alpha-quartz GeO2, germanium vacancy adjacent to hafnium incorporated on the germanium sublattice, ground-state structure at each charge state q; DFT-HSE06 (remark: not checked against measurements); change in formation energy at a hydrostatic volume change of -1.5% (charge 0) -69 meV; change in formation energy at a hydrostatic volume change of +1.5% (charge 0) 69 meV; change in formation energy at -2% biaxial strain in the (001) plane (charge 0) -287 meV; change in formation energy at +2% biaxial strain in the (001) plane (charge 0) 296 meV; change in formation energy at -1% strain under uniaxial stress along [100] in the most favourable orientation (charge 0) -132 meV; change in formation energy at +1% strain under uniaxial stress along [100] in the most favourable orientation (charge 0) -20 meV
monoclinic HfO2 [P21/c], lanthanum incorporated on the hafnium sublattice adjacent to carbon incorporated on the oxygen sublattice, q = +2, S = 1/2, 3-fold coordinated O site with a mean Hf–O distance of 2.08 Å, approximate C1 symmetry; r²SCAN on HSE06 geometries; net spin on all the C atoms 0.62 electrons; net spin on all the Hf atoms 0.09 electrons; net spin on all the La atoms 0.01 electrons; net spin on all the O atoms 0.28 electrons
(101) surface of α-cristobalite SiO2 with 4.9 Q³ silanols/nm², band of the antisymmetric Hf-Cl stretch of Cl bonded to Hf (one mode per cell) at the reacting site before the step O-HfCl3* + MeOH → O-HfCl2(OMe)* + HCl (earlier: HfCl4 binds at O-H and loses Cl as HCl), 1.6 nm² per periodic cell; r²SCAN+rVV10 (remark: not checked against measurements; less sure, as it couples to atoms that were held); infrared intensity (per cell, field normal to the surface) 5.5 km/mol
AlH3(N(CH3)3) adsorbed on Al-terminated Al3Ti(110) precovered with 15.0 F per nm², 1.4 nm² cell; rev-vdW-DF2 (remark: this method missed its lab check on clean surfaces; the surface itself rearranges; the layer rearranges into a lower form than its reference; an adsorbed state may be short-lived; it may split as it lands; may include a further rebuilding of the surface); adsorption energy (negative if bound) -0.81 eV
an extra Y atom in amorphous Ni55W45, relaxed from the largest voids, mean over sites; DFT-r2SCAN (remark: a learned potential made the glass); Bader charge of Y (at rest) 1.48 e; Bader volume of Y (at rest) 12.7 Å³; magnetic moment of Y (at rest) 0 μB; distance from Y to its nearest atom (at rest) 2.53 Å
aqueous cleavage of the Si-O bond of Si(CH2CH2CF3)(CH3)2-OSiH3 (a cluster model of a silylated oxide or low-k film) by H3PO4, explicit solvation by 3 extra waters, 1 molar etchant, direct channel, not via an adduct; ωB97M-V/C-PCM//B3LYP-D4 (remark: this method missed its lab check; the change with temperature is unreliable); log10 of the Eyring rate per bond in s⁻¹ (80 °C, 1 mol/L of etchant) -5.3; log10 of the Eyring rate per bond in s⁻¹ (160 °C, 1 mol/L of etchant) -3.9
amorphous gallium-zinc oxide (1:5 Ga:Zn), Zn atom (with a share of the trapped electrons; neighbours O at 1.99, 2.15 and 2.16 Å; nearest metal Zn at 2.76 Å; 1.79 Å from the defect) at an O vacancy (charge 0; the missing O was bonded to 4 Zn; nearest metals Zn at 1.5 Å, Zn at 1.8 Å, Zn at 1.9 Å, Zn at 2.5 Å and Zn at 3.3 Å); LAK ΔSCF on r²SCAN geometries (remark: not checked against measurements; a learned potential made the glass); core-level Zn 2p binding-energy shift (relative to its element's mean in the defect-free film) 0.51 eV
ZB GaAs, nitrogen incorporated on the arsenic sublattice adjacent to gallium on the arsenic site, charge 0, spin 1, about Cs symmetry, nucleus: As with 4 Ga at 2.45 to 2.52 Å, 3.91 Å from the atom with the most spin, mean of 2 alike; DD-PBE0 on HSE06 geometries (remark: the ground state is unsure; the isotropic part lacks core polarization); isotropic ⁷⁵As hyperfine coupling a 16.6 MHz; axial ⁷⁵As hyperfine coupling b (A∥ = a + 2b) 10.2 MHz
an In dangling bond (backed by two As and two O) near the interface of Al2O3 on In-terminated InAs(001), 1.0 Å into the InAs from interface 1, the upper cation-terminated (001) face of InAs against Al2O3, total charge 0, reaction: In• + NH3 → In-NH2 + H; RPBE (remark: one path at one site in one model; an end point may not be fully relaxed; may include a change elsewhere in the stack; the released atom ends up bonded, not free; not checked against measurements); reverse barrier 0.83 eV
Sb on Zr's site in amorphous ZrB2, mean over sites; RPBE on r²SCAN geometries (remark: not checked against measurements; a learned potential made the glass; sites were chosen for an easy hop of the host's atom); barrier to hop into a neighbouring Zr vacancy 0.97 eV
interstitial Ga near the interface of amorphous Al2O3 on amorphous InGaZn4O7, 0.2 Å into the amorphous Al2O3 from interface 1, bonded to 4 O at charge +3, bonded to 3 O + 2 Zn at charge +1; DFT-r2SCAN (remark: one site in one model; one charge is only metastable; includes a wider rearrangement of the stack; the defect moves or rebonds away from this site; not converged with the cell's size; its depth differs with its charge; the same calculation in HSE06 missed its lab check); transition level above valence band of amorphous InGaZn4O7 (+3/+2) 2.13 eV; transition level above valence band of amorphous InGaZn4O7 (+3/+1) 1.66 eV
amorphous In-Ga oxide (In:Ga = 2:1), O atom (bonded to 1 In and 2 Ga at 1.82 to 2.15 Å), defect-free, quenched sample 3; LAK on r²SCAN geometries (remark: such values missed their lab check; a learned potential made the glass); quadrupole coupling C_Q of ¹⁷O 5.52 MHz
baddeleyite (ZrO2), nitrogen incorporated on the oxygen sublattice adjacent to fluorine incorporated on the oxygen sublattice, net charge -1, electron spin 1/2, host O sites with 4 bonds to Zr averaging 2.21 Å and 3 averaging 2.09 Å, symmetry close to C1; DD-PBE0 on HSE06 geometries; net spin on all the F atoms 0.01 electrons; net spin on all the N atoms 0.00 electrons; net spin on all the O atoms 0.30 electrons; net spin on all the Zr atoms 0.69 electrons
an extra Fe atom in amorphous InGaZnO4, charge +3, mean over cells; r²SCAN+rVV10 on r²SCAN geometries (remark: not checked against measurements; a learned potential made the glass); barrier to migrate 10 Å from its lowest site 2.58 eV
H3O⁺-assisted cleavage of the Si–N bond of Si(NHSiH3)F2-NHSiH3 (a Si3N4 model cluster) by H3PO4 in water, reactants plus 3 explicit H2O, preformed etchant complex conc. 1 M, associative mechanism; ωB97M-V/SMD//B3LYP-D4 (remark: this method missed its lab check; the vibrations don't confirm a saddle); Gibbs energy of the second transition state relative to the separated reactants (Si-N breaks, 25 °C) 18.6 kJ/mol
dangling bond on a Ga atom bonded to three As, with H added, near the interface of Al2O3 on In0.5Ga0.5As(110), 1.1 Å into the In0.5Ga0.5As from interface 1, its upper (110) face against Al2O3; DFT-r2SCAN (remark: one site in one model; a lower structure may be missing; not checked against measurements); passivation reaction energy (negative if exothermic) exchanging atoms with H2 molecules (Fermi level at mid-gap of In0.5Ga0.5As) -0.02 eV
zinc-blende CdTe, tellurium divacancy, ground-state structure at each charge state q; DD-r²SCAN (remark: the pair may not be bound; not checked against measurements); transition level above valence band (+4/+2) 0.41 eV; pressure coefficient of the transition level's height above the valence band (+4/+2) -192 meV/GPa; pressure coefficient of the transition level's depth below the conduction band (+4/+2) 275 meV/GPa
Ta(NtBu)(NEt2)3 adsorbed on Si(100)-(2×1), with one F on each dimer atom, coverage 0.42 per nm², reacted: TaC16H39N4F (with F from the surface, on Si); HSE06-D3//r²SCAN+rVV10 (remark: not checked against measurements; other products may be lower); reactive adsorption energy from the gas (negative if exothermic) -1.35 eV
wurtzite AlN, magnesium incorporated on the aluminum sublattice adjacent to germanium incorporated on the aluminum sublattice, ground-state structure at each charge state q; DFT-HSE06 (remark: not checked against measurements); relaxation volume (charge 0) 5.1 Å³; slope of the formation energy with tensile biaxial strain in the (001) plane (charge 0) -105 meV/%; slope of the formation energy with tensile strain under uniaxial stress along [100] (charge 0, minimum over orientations) -42 meV/%; slope of the formation energy with tensile strain under uniaxial stress along [100] (charge 0, maximum over orientations) -35 meV/%
H/Mo(100) with 7.6 H atoms nm⁻² adsorbed on the originally clean surface, reaction 1/2 H2(g) → H(surface), 0.79 nm² slab cell; rev-vdW-DF2//r²SCAN+rVV10 (remark: r2SCAN+rVV10 missed its lab check; r2SCAN+rVV10's magnetism here may be an artefact); mean reaction energy (from zero up to this coverage) -0.65 eV; mean reaction energy (from 5.1 per nm² up to this coverage) -0.64 eV
reaction SiH3N(CH3)2* → SiH2N(CH3)2* + H* on Si-terminated IrSi(011) (axes b < a < c) precovered with 2.5 CH2CHCH2 per nm², slab cell with a surface area of 1.57 nm²; harmonic transition-state theory on r²SCAN+rVV10//rev-vdW-DF2 (remark: the same calculation in rev-vdW-DF2 missed its lab check on clean surfaces' barriers; the layer rearranges into a higher form than its reference, and a lower one may exist; any barrier to entering the layer is left out; may be too fast, as any rise to the separated fragments isn't counted); log10 of the reaction probability per collision from the gas (300 °C, if the layer doesn't block it) -3.6
wurtzite AlN(0001) film sandwiched between two Pt(111) electrodes under short-circuit boundary conditions, 8 cation planes thick, fcc Pt strained to fit the film, abrupt single-domain model, with 1/3 N removed and 1/3 O added for each outermost cation at its top interface, polarized toward the top interface; PBEsol with a finer k-mesh on r²SCAN+rVV10 geometries (remark: not checked against measurements; an electrode reconstructed; an electrode reconstructed in the reference capacitor; includes any change in the interface's reconstruction); energy change from the stoichiometric interface (relative to N2 and O2 at 0 K, uncorrected) -3.14 eV per N replaced
amorphous indium-zinc oxide (2:1 In:Zn), In atom (bonded to 5 O; 3.20 Å from the defect) at an O vacancy holding one H (charge +1; as H on metal; the missing O was bonded to 3 In; nearest metals In at 2.0 Å, In at 2.3 Å, In at 2.4 Å, In at 3.1 Å and In at 3.2 Å); DFT-r2SCAN (remark: such values missed their lab check, which had only other elements; a learned potential made the glass; the structure isn't a minimum in HSE06); quadrupole coupling C_Q of ¹¹⁵In 358 MHz; field-gradient asymmetry η 0.23
a shorted capacitor of polar (Pca21) Hf0.5Zr0.5O2 (001) between W(110) electrodes, 8 cation planes thick, ordered alloy, bcc W strained to fit the film, abrupt single-domain model, polarization counted from cubic fluorite, with Ti in place of all the outermost cations at its top interface, polarized away from the top interface; PBEsol on r²SCAN+rVV10 geometries (remark: not checked against measurements); shift of the top interface's electron barrier from the stoichiometric interface's 0.25 eV
initially bare α-Al2O3(1-102), after replacing 6.6 O per nm² by 2 Br each, reaction O(surface) + 2 HBr(g) → 2 Br(surface) + H2O(g), 1.22 nm² cell; rev-vdW-DF2//r²SCAN+rVV10 (remark: not checked against measurements; a rebuilt layer, which a real surface needn't reach); mean reaction energy (from zero up to this coverage) -0.39 eV; mean reaction energy (from 4.1 per nm² up to this coverage) 0.49 eV
clean anatase TiO2(101) surface, intact adsorbed CF3COOH, coverage = 0.86/nm2; r²SCAN on r²SCAN+rVV10 geometries; shift of the vacuum level by the adsorbate (relative to the adsorbate-free surface) 0.09 eV
10-cation-layer free-standing slab of F-43m zinc blende GaN bounded by (110) faces, 2×2 slab supercell, top and bottom each binding 6 H2O per 57 Å² cell, (hkl) in the 4.5 × 4.5 × 4.5 Å setting; r²SCAN+rVV10 (remark: not checked against measurements); mean cation Bader charge in cation layer 1 (counted from the surface, mean of both faces) 1.78 e; mean cation Bader charge in cation layer 2 (counted from the surface, mean of both faces) 1.65 e; mean cation Bader charge in cation layer 3 (counted from the surface, mean of both faces) 1.61 e; mean cation Bader charge in cation layer 4 (counted from the surface, mean of both faces) 1.61 e; mean cation Bader charge in cation layer 5 (counted from the surface, mean of both faces) 1.61 e
interstitially incorporated Au in amorphous Hf41Si11N48, relaxation started from the biggest holes in the network, averaged over sites; DFT-r2SCAN (remark: not checked against measurements; a learned potential made the glass); solution energy (against bulk Au) -0.02 eV
monoclinic Ga2O3, indium incorporated on the gallium sublattice adjacent to calcium incorporated on the gallium sublattice, charge +1, spin 1, on the Ga site with 6 O at a mean 2.00 Å and the Ga site with 6 O at a mean 2.00 Å, about C1 symmetry, nucleus: Ga with 4 O at 1.80 to 1.91 Å, 1.91 Å from the atom with the most spin; DFT-HSE06 (remark: the isotropic part lacks core polarization); principal ⁶⁹Ga hyperfine value (smallest in size) -35.9 MHz; principal ⁶⁹Ga hyperfine value (middle in size) -38.0 MHz; principal ⁶⁹Ga hyperfine value (largest in size) -39.4 MHz
amorphous oxide with a metal composition of In:Ga:Zn = 2:2:1, hydroxyl's O at interstitial H (charge +1); r²SCAN with a full core hole (remark: such values missed their lab check; a learned potential made the glass; some sites include a lasting rearrangement of the glass); shift of the onset of the O K-edge absorption (relative to the same atom without the defect, mean over 33 sites) 1.82 eV; shift of the onset of the O K-edge absorption (relative to the same atom without the defect, lowest of 33 sites) 1.01 eV; shift of the onset of the O K-edge absorption (relative to the same atom without the defect, highest of 33 sites) 2.59 eV; scatter (1σ) of the shift of the onset of the O K-edge absorption (over 33 sites) 0.44 eV; shift of the onset of the O K-edge absorption (relative to the same atom without the defect, mean over the 3 sites where it's bonded to 2 Ga) 1.79 eV
a shorted capacitor of wurtzite Zn0.67Mg0.33O (0001) between N-ended MoN(0001) electrodes, 8 cation planes thick, ordered alloy with zigzag chains of the rarer cation, NiAs-type MoN strained to fit the film, abrupt single-domain model, at the interface that the polarization points away from; r²SCAN+rVV10 (remark: not checked against measurements; an electrode reconstructed); areal density of contacts from the film's O to the electrode's N 3.7 per nm²; shortest length of contacts from the film's O to the electrode's N 1.38 Å; mean length of contacts from the film's O to the electrode's N 1.38 Å; areal density of contacts from the film's Zn to the electrode's N 3.7 per nm²; shortest length of contacts from the film's Zn to the electrode's N 2.26 Å; mean length of contacts from the film's Zn to the electrode's N 2.26 Å
free-standing (101) slab of tetragonal (P42/nmc) Hf0.5Zr0.5O2 with 6 cation layers, indexed on a 3.6 × 3.6 × 5.2 Å cell, Hf and Zr in alternate planes, with 2 H2O taken up on each face, doped with 2 N for O and 1 O vacancy per 45 Å² cell, dopants in the second cation layer at the face with the higher vacuum level before doping; r²SCAN on r²SCAN+rVV10 geometries (remark: not checked against measurements; includes a lasting rearrangement of the host; sensitive to the arrangement of H); change on doping in the vacuum-level step (face with the higher vacuum level before doping minus face with the lower vacuum level before doping) -1.11 eV